{"compound": "Ge₃STe₂", "space_group": "No. 8", "method": "BEEF-vdW", "electron effective mass [m_e]": 0.24}
{"compound": "Li₂CdSnSe₂Te₂", "space_group": "No. 5", "method": "PBEsol", "remark": "without LO-TO splitting", "ω_max(Γ) [1/cm]": 365}